Relaxed structures from a DFT study of the etch step *GaBr + HBr(g) → *GaBr-Br + H (on 1 As), where Br is shared with Ga (HBr splitting its H-Br bond; once the site has reacted with 1 HBr) on bare In0.5Ga0.5As(110)

They can include metastable forms, forms that only their symmetry keeps from distorting, and reference structures, such as a clean host or a free molecule. Many lattices were held, and may come from another functional. Learned potentials proposed many of the starting structures, and made any amorphous part.

A slab (30 As, 2 Br, 15 Ga, 2 H and 15 In atoms), relaxed in r2SCAN+rVV10 with the first 24 atoms held:
64
Lattice="10.1604 0 0 -0.0606 14.3474 0 0 0 25" pbc="T T F"
As 9.29 2.441 6
As 2.495 7.223 6.001
As 5.863 12.005 6.002
As 2.868 0.101 6.187
As 6.235 4.884 6.186
As 9.6 9.665 6.185
In 0.324 0.246 6.726
In 3.692 5.027 6.726
In 7.057 9.808 6.729
Ga 7.025 2.679 6.833
Ga 0.23 7.46 6.834
Ga 3.598 12.243 6.835
As 5.894 1.146 8.337
In 0.028 3.471 8.277
As 9.26 5.927 8.338
In 3.393 8.253 8.278
As 2.467 10.711 8.339
In 6.761 13.036 8.279
Ga 3.418 1.101 8.382
Ga 6.785 5.884 8.382
Ga -0.008 10.668 8.379
As 2.648 3.445 8.492
As 6.013 8.226 8.495
As 9.381 13.01 8.493
As 5.92 4.748 10.415
As 9.295 9.541 10.424
In 6.832 2.293 10.506
As 9.456 2.253 10.512
Ga 3.437 4.703 10.492
In 0.06 7.092 10.488
As 2.684 7.062 10.544
Ga 6.811 9.471 10.492
As 6.041 11.834 10.536
In 3.416 11.862 10.498
Ga 0.014 14.239 10.494
As 2.495 14.331 10.45
As 9.245 13.022 12.447
Ga 0.077 3.544 12.461
As 2.541 3.507 12.499
As 5.904 8.312 12.485
As 6.063 0.997 12.635
In 6.903 5.899 12.563
Ga 3.435 8.232 12.619
As 2.627 10.576 12.643
Ga 6.763 12.995 12.619
In 3.443 1.023 12.726
As 9.502 5.868 12.66
In -0.013 10.546 12.721
Ga 3.733 12.105 14.173
In 3.404 5.137 14.32
In 7.059 9.787 14.285
In 0.354 14.312 14.269
As 9.365 2.3 14.416
Ga 6.903 2.18 14.599
As 5.943 4.46 14.577
Ga 0.218 7.207 14.583
As 2.675 7.509 14.845
As 6.06 12.127 14.817
As 9.505 9.465 15.021
As 2.786 14.176 15.046
H 9.856 3.062 15.622
H 6.505 5.159 15.79
Br 9.743 5.814 16.416
Br 6.386 1.236 16.655

A slab (30 As, 2 Br, 15 Ga, 2 H and 15 In atoms), relaxed in r2SCAN+rVV10 with the first 24 atoms held:
64
Lattice="10.1604 0 0 -0.0606 14.3474 0 0 0 25" pbc="T T F"
As 9.29 2.441 6
As 2.495 7.223 6.001
As 5.863 12.005 6.002
As 2.868 0.101 6.187
As 6.235 4.884 6.186
As 9.6 9.665 6.185
In 0.324 0.246 6.726
In 3.692 5.027 6.726
In 7.057 9.808 6.729
Ga 7.025 2.679 6.833
Ga 0.23 7.46 6.834
Ga 3.598 12.243 6.835
As 5.894 1.146 8.337
In 0.028 3.471 8.277
As 9.26 5.927 8.338
In 3.393 8.253 8.278
As 2.467 10.711 8.339
In 6.761 13.036 8.279
Ga 3.418 1.101 8.382
Ga 6.785 5.884 8.382
Ga -0.008 10.668 8.379
As 2.648 3.445 8.492
As 6.013 8.226 8.495
As 9.381 13.01 8.493
As 5.93 4.757 10.425
As 9.293 9.541 10.426
As 2.497 14.319 10.439
In 6.83 2.3 10.507
As 9.462 2.261 10.517
Ga 3.45 4.685 10.492
In 0.059 7.087 10.486
As 2.682 7.052 10.543
Ga 6.804 9.479 10.49
As 6.055 11.85 10.55
In 3.43 11.861 10.493
Ga 0.019 14.249 10.488
Ga 0.133 3.52 12.477
As 2.582 3.518 12.5
As 5.907 8.274 12.458
As 9.251 13.064 12.468
As 9.424 5.81 12.637
Ga 3.445 8.229 12.608
As 2.653 10.581 12.648
Ga 6.769 13.039 12.635
In 3.464 1.039 12.685
As 6.078 1.046 12.657
In 6.785 5.801 12.695
In 0.02 10.608 12.68
Ga 0.343 7.387 14.136
In 7.036 9.784 14.222
Ga 3.755 12.122 14.171
In 0.419 0.045 14.276
As 9.299 2.338 14.412
In 3.664 5.004 14.353
Ga 6.77 2.423 14.589
As 2.673 7.378 14.802
As 6.083 12.123 14.828
As 6.161 4.743 14.996
As 9.506 9.43 14.963
As 2.802 14.203 15.021
H 9.864 3.089 15.596
Br 6.32 1.232 16.569
Br 2.674 3.29 16.773
H 2.181 4.492 17.366

A slab (30 As, 2 Br, 15 Ga, 2 H and 15 In atoms), relaxed in r2SCAN+rVV10 with the first 24 atoms held:
64
Lattice="10.1604 0 0 -0.0606 14.3474 0 0 0 25" pbc="T T F"
As 9.29 2.441 6
As 2.495 7.223 6.001
As 5.863 12.005 6.002
As 2.868 0.101 6.187
As 6.235 4.884 6.186
As 9.6 9.665 6.185
In 0.324 0.246 6.726
In 3.692 5.027 6.726
In 7.057 9.808 6.729
Ga 7.025 2.679 6.833
Ga 0.23 7.46 6.834
Ga 3.598 12.243 6.835
As 5.894 1.146 8.337
In 0.028 3.471 8.277
As 9.26 5.927 8.338
In 3.393 8.253 8.278
As 2.467 10.711 8.339
In 6.761 13.036 8.279
Ga 3.418 1.101 8.382
Ga 6.785 5.884 8.382
Ga -0.008 10.668 8.379
As 2.648 3.445 8.492
As 6.013 8.226 8.495
As 9.381 13.01 8.493
As 5.919 4.744 10.41
As 9.289 9.54 10.421
In 6.838 2.291 10.504
As 9.463 2.258 10.517
Ga 3.438 4.698 10.492
In 0.068 7.096 10.482
As 2.689 7.059 10.545
Ga 6.803 9.466 10.496
As 6.043 11.831 10.535
In 3.418 11.86 10.499
Ga 0.016 14.242 10.494
As 2.498 14.329 10.452
As 9.243 13.026 12.446
As 2.553 3.513 12.506
Ga 0.09 3.552 12.468
As 5.899 8.307 12.494
As 6.063 0.998 12.632
In 6.895 5.889 12.559
As 9.496 5.87 12.649
Ga 3.426 8.229 12.626
As 2.626 10.575 12.643
Ga 6.761 12.995 12.617
In 3.444 1.024 12.727
In -0.015 10.551 12.713
Ga 3.733 12.104 14.17
In 3.41 5.147 14.337
In 7.059 9.79 14.283
In 0.356 14.314 14.268
As 9.371 2.304 14.416
Ga 6.907 2.183 14.59
As 5.949 4.46 14.582
Ga 0.187 7.206 14.574
As 6.06 12.129 14.817
As 2.647 7.509 14.852
As 9.505 9.473 15.013
As 2.787 14.172 15.045
H 9.855 3.06 15.628
H 6.549 5.16 15.778
Br 9.659 5.827 16.398
Br 6.394 1.244 16.65
